TlSnPS₄ in Pna2₁, (010)-oriented surface, terminated by Tl (out of TlPS), with S, S, PS (out of TlPS), Sn, S, S, Sn, TlPS, S, S, S, S, TlPS and Sn beneath by r²SCAN+rVV10 → surface energy γ 0.3 J/m²
half-Heusler MgCuBi in F4̄3m, (110)-oriented surface, MgCuBi-terminated, with MgCuBi beneath by r2SCAN meta-GGA → work function 4.0 eV
RbMnCl3 in Pm-3m, (100) surface, ending in half a plane of RbCl over MnCl2, from the bulk band edges by r²SCAN+U → ionization potential (IP) 6.3 eV
BaZnAsF in P4/nmm, O(F) center by HSE06 hybrid DFT → acceptor ionization energy (0/-) 0.04 eV, (0/-) acceptor level below the conduction band 0.97 eV